r2SCAN+rVV10 gives the reaction O-SiMe2(NMe2)* + H → O-SiMe(NMe2)(CH2)* + H2 (hydrogen abstraction by a radical; following O-H* + SiMe2(NMe2)2 → O-SiMe2(NMe2)* + HNMe2; the grafted Si is bonded to one O of the surface) on hydroxylated α-cristobalite SiO₂(101) with 4.9 single silanols per nm² (A = 1.63 nm² per surface cell) (remark: not checked against measurements) an Ea from the adsorbed state of 0.30 eV, an ETS − E(separated reactants) of 0.20 eV, a reverse barrier from the adsorbed products of 0.42 eV and a ΔE‡_overall, largest rise from any state to a subsequent one, desorption step included of 0.30 eV.